Q: What does PBEsol on HSE06 geometries give for the Al_Si–Ni_i pair in diamond cubic Si in Fd-3m, #227 (charge 0, spin 1/2, about Cs symmetry, nucleus: Si with 1 Ni at 2.32 Å and 4 Si at 2.35 to 2.45 Å, 2.32 Å from the atom with the most spin)?
A: The ∫(ρ↑ − ρ↓) dV over the atom's Voronoi cell is 0.050 electrons.

Task: estimate the transition-state theory with Eckart tunneling on CCSD(T)//ωB97X-D3(BJ) result for the gas-phase oxidative addition CoCp(CO) + H2O → CoHCp(OH)(CO) (remark: the same calculation in ωB97M-V missed its lab check on rates; a large T1 diagnostic; needs a change of spin, so may be far slower; may be far slower at low pressure; its basis overbinds saddles with such heavy atoms, so the barrier is probably too low).
Answer: log10 of the HPL rate coefficient (cm³ molecule⁻¹ s⁻¹) on the singlet PES at 100 °C -21.3, log10 of the HPL rate coefficient (cm³ molecule⁻¹ s⁻¹) on the singlet PES at 200 °C -19.9, log10 of the HPL rate coefficient (cm³ molecule⁻¹ s⁻¹) on the singlet PES at 300 °C -18.9 and log10 of the HPL rate coefficient (cm³ molecule⁻¹ s⁻¹) on the singlet PES at 400 °C -18.1

Q: What does HSE06 ΔSCF give for a Si atom (bonded to 3 O at 1.62 to 1.64 Å and 1 Si at 2.42 Å; 1.2 Å from the defect's centre; 3.2 Å into the amorphous SiO2 from the interface) at an O vacancy (charge 0; 2.6 Å into the amorphous SiO2 from the interface) in a stack of SiO2 on Si(001) under 1.5% biaxial tension (remark: atoms' shifts narrowly missed their lab check; one small model of the interface; the frozen core made Si's shifts 12% too large in test molecules; includes this model's interface dipole)?
A: The Si 2p XPS chemical shift from the mean binding energy inside the defect-free silicon is 3.08 eV.

Task: estimate the r2SCAN+rVV10 result for wurtzite-structure Al0.75Sc0.25N with 12.5% cation-site occupancy by titanium and 4.17% charge-compensating metal-site vacancies (σ = 0, monodomain, single SQS configuration, Al28Sc12Ti6N48) (remark: this method missed its lab check; uncertain, as one strain is very soft).
Answer: piezoelectric charge constant d31 -15.1 pm/V and piezoelectric charge constant d15 -1.4 pm/V

Task: estimate the r2SCAN on HSE06 geometries result for Cu on Hf's site in monoclinic HfO2 in P21/c (charge +1, spin 1, about C1 symmetry, nucleus: Cu with 4 O at 1.80 to 1.84 Å, part of the defect, 1.84 Å from the atom with the most spin) (remark: not checked against measurements; a lower, rearranged state exists; the ground state is unsure).
Answer: ⁶³Cu quadrupole coupling constant CQ 77.9 MHz

Q: What does scalar-relativistic PBE0 give for the bromine–iridium neutral-atom pair in isolation (energies in the center-of-mass system, classical scattering by the repulsive branch of the lowest state identified) (remark: not checked against measurements)?
A: The σMT(E = 100 eV) is 4.81 Å², the σMT(E = 300 eV) is 3.19 Å², the σMT(E = 1000 eV) is 1.82 Å² and the σMT(E = 3000 eV) is 1.01 Å².

Task: estimate the RPBE//rev-vdW-DF2 result for Ni(iPr-amd) adsorbed on Al/Ni-terminated NiAl(110) (iPr-amd: N,N'-diisopropylacetamidinate) (remark: the same calculation in rev-vdW-DF2 missed its lab check).
Answer: formation energy referenced to solid Ni and gas-phase CH4, NH3 and H2 9.00 eV

Q: What does ωB97M(2) with measured sublimation enthalpies and rev-vdW-DF2's formation energy of the solid give for the reaction Ta((CH3)3CN)(N(CH3)2)3(g) + 4 SiH3Cl(g) → TaSi2(s) + CH3C(CH2)CH3(g) + 2 CH3NCH2(g) + 2 SiCl2(g) + 2 HCN(g) + 19/2 H2(g) (remark: the same calculation in ωB97M-V missed its lab check)?
A: The change in enthalpy on reaction, ΔH, at 298 K is 8.46 eV.

Task: estimate the ωB97M-V without VV10//ωB97X-D3(BJ) result for gaseous Mo(CNMe) (name: (methyl isocyanide)molybdenum) (remark: a ground state's spin is unsure).
Answer: total dipole moment 2.84 D

Task: estimate the PBEsol result for Mg_i migration in Ge-I (path: the lowest for long-range travel, charge +2).
Answer: activation barrier for hopping 0.74 eV

Task: estimate the r2SCAN result for a free-standing 1.79 nm thick (100) film of NiSi in Pnma (28 atomic layers, both faces Si-terminated and cut 0.87 Å above the next Ni layer, 300 K, current along [001]) (remark: not checked against measurements).
Answer: G_ball/W 9.97 G₀/nm, Sharvin conductance per unit cross section GSh/A 0.431 ×10¹⁵ S/m², ballistic conductance per unit area normalised by its bulk value 0.859 and bulk-normalized conductivity (CRTA, same τ as bulk) 0.412

Q: What does LAK + Landauer transport give for the Σ29 (423)[11-2] symmetric tilt grain boundary in CsCl-type IrAl (remark: the same calculation in r2SCAN missed its lab check on pure metals' clean boundaries; may not be converged)?
A: The AR is 11.1 fΩ m², the 1 − T̄ (T̄ = mean electron transmission probability) is 75.9 % and the Landauer conductance divided by cross-sectional area is 0.06819 ×10¹⁵ S/m².

Task: estimate the HSE06 result for the Be_Al defect in α-Al2O3 (ground-state configuration in each charge state) (remark: the supercell may bias an open shell's anisotropy; not checked against measurements).
Answer: biaxial strain coefficient of the formation energy ((001) plane, tensile strain positive) in charge state +1, Fermi energy at the valence-band maximum 111 meV/%, strain derivative of the defect formation energy for uniaxial stress along [100] (tensile strain positive), charge state +1, EF at the VBM, minimum over defect orientations 32 meV/% and max ∂E_form/∂ε for [100] uniaxial stress, tension positive, maximum taken over orientations, charge state q = +1, εF = VBM 45 meV/%

Q: What does scalar-relativistic MP2 give for the fluorine–cobalt neutral-atom pair in isolation (energies in the center-of-mass system, classical scattering by the repulsive branch of the lowest state identified) (remark: not checked against measurements)?
A: The σMT(E = 100 eV) is 2.21 Å², the σMT(E = 300 eV) is 1.26 Å², the σMT(E = 1000 eV) is 0.624 Å² and the σMT(E = 3000 eV) is 0.283 Å².

Task: estimate the PBEsol result for orthorhombic (oIII, Pca2_1) HfO2 with 3.12% of its oxygen sites left vacant without charge compensation ((001) film at 0% biaxial strain, Hf32O62 cell, uniform polarization reversal with oxygen crossing the cation planes, through Pbcm) (remark: the same calculation in r2SCAN+rVV10 missed its lab check; real films switch at far lower fields).
Answer: intrinsic coercive field from the maximum slope of the switching path, forward 16.4 MV/cm and intrinsic coercive field for backward switching, from the steepest slope of the energy path 16.5 MV/cm

Task: estimate the ωB97X-D3(BJ) result for gaseous AlMe3(NHMe2)⁺ (doublet, cation of: (dimethylamine)trimethylaluminium).
Answer: stockholder (Hirshfeld) charge on Al 0.53 e, least positive Hirshfeld (stockholder) charge on one coordinated methyl group -0.12 e, most positive Hirshfeld partial charge among the CH3 ligands 0.24 e, Hirshfeld charge on the dimethylamine ligand 0.47 e, Hirshfeld atomic spin population of aluminum 0.12 and lowest spin population on any one methyl ligand from Hirshfeld analysis 0.05